HSE06 hybrid DFT gives the (Ga<sub>Si</sub> + Cu<sub>i</sub>) complex in α-quartz silica (charge -1, spin 1/2, about C1 symmetry, nucleus: O with 1 Si at 1.60 Å, 1 Ga at 1.85 Å and 1 Cu at 1.96 Å, 1.96 Å from the atom with the most spin) (remark: this charge is never the stable one) a smallest-magnitude principal value of the ¹⁷O hyperfine tensor of -38.2 MHz, a principal component of A(¹⁷O) with the second-largest magnitude of -38.6 MHz, a largest-magnitude principal value of the ¹⁷O hyperfine tensor of -49.7 MHz and a core spin-polarisation contribution to A<sub>iso</sub>(¹⁷O) of 1.95 MHz.
HSE06 hybrid DFT gives the point defect S<sub>O</sub> in monoclinic gallium oxide (charge +3, spin 1/2, on the O site with 3 Ga at a mean 1.91 Å, about C1 symmetry, nucleus: O with 1 S at 1.58 Å and 1 Ga at 2.02 Å, 1.58 Å from the atom with the most spin) (remark: this charge is never the stable one) a smallest-magnitude principal value of the ¹⁷O hyperfine tensor of 11.3 MHz, a principal component of A(¹⁷O) with the second-largest magnitude of 12.4 MHz, a largest-magnitude principal value of the ¹⁷O hyperfine tensor of -81.2 MHz and a core spin-polarisation contribution to A<sub>iso</sub>(¹⁷O) of 25.9 MHz.
HSE06 hybrid DFT gives the point defect Mn<sub>Hf</sub> in zircon-type hafnium silicate (charge -1, spin 2, about C2v symmetry, nucleus: O with 1 Si at 1.64 Å, 1 Mn at 1.97 Å and 1 Hf at 2.28 Å, 1.97 Å from the atom with the most spin, mean of 2 alike) a smallest-magnitude principal value of the ¹⁷O hyperfine tensor of 2.17 MHz, a principal component of A(¹⁷O) with the second-largest magnitude of 3.63 MHz, a largest-magnitude principal value of the ¹⁷O hyperfine tensor of 6.86 MHz and a core spin-polarisation contribution to A<sub>iso</sub>(¹⁷O) of -0.67 MHz.
HSE06 hybrid DFT predicts that La on Al's site next to La on Al's site in α-Al2O3 (space group R-3c) (charge -1, spin 1/2, about C1 symmetry, nucleus: O with 3 Al at 1.79 to 1.98 Å and 1 La at 2.20 Å, 2.2 Å from the atom with the most spin) has a smallest-magnitude principal value of the ¹⁷O hyperfine tensor of -37.9 MHz, a principal component of A(¹⁷O) with the second-largest magnitude of -38.4 MHz, a largest-magnitude principal value of the ¹⁷O hyperfine tensor of -56.7 MHz and a core spin-polarisation contribution to A<sub>iso</sub>(¹⁷O) of 3.77 MHz.
HSE06 hybrid DFT gives the (Ba<sub>Hf</sub> + Sn<sub>Hf</sub>) complex in m-hafnium oxide (charge -1, spin 1/2, about C1 symmetry, nucleus: O with 3 Hf at 2.05 to 2.11 Å, 2.61 Å from the atom with the most spin) a smallest-magnitude principal value of the ¹⁷O hyperfine tensor of -3.23 MHz, a principal component of A(¹⁷O) with the second-largest magnitude of -3.39 MHz, a largest-magnitude principal value of the ¹⁷O hyperfine tensor of -17.3 MHz and a core spin-polarisation contribution to A<sub>iso</sub>(¹⁷O) of 3.67 MHz.
HSE06 hybrid DFT predicts that the (Hf<sub>Zr</sub> + Ta<sub>Zr</sub>) complex in m-zirconia (charge 0, spin 1/2, about C1 symmetry, nucleus: O with 3 Zr at 2.17 to 2.25 Å and 1 Ta at 2.23 Å, 2.23 Å from the atom with the most spin) has a smallest-magnitude principal value of the ¹⁷O hyperfine tensor of -0.79 MHz, a principal component of A(¹⁷O) with the second-largest magnitude of 3.70 MHz, a largest-magnitude principal value of the ¹⁷O hyperfine tensor of 4.81 MHz and a core spin-polarisation contribution to A<sub>iso</sub>(¹⁷O) of -0.07 MHz.
HSE06 hybrid DFT predicts that N on O's site next to W on Hf's site in HfZrO4 (space group Pc) (polar orthorhombic phase, Hf and Zr in alternate (001) planes, charge -1, spin 1, on the O site with 2 Hf and 2 Zr at a mean 2.19 Å, about C1 symmetry, nucleus: O with 1 W at 2.06 Å, 1 Hf at 2.13 Å and 1 Zr at 2.14 Å, 2.06 Å from the atom with the most spin) has a smallest-magnitude principal value of the ¹⁷O hyperfine tensor of -0.36 MHz, a principal component of A(¹⁷O) with the second-largest magnitude of 1.58 MHz, a largest-magnitude principal value of the ¹⁷O hyperfine tensor of 6.73 MHz and a core spin-polarisation contribution to A<sub>iso</sub>(¹⁷O) of 1.32 MHz.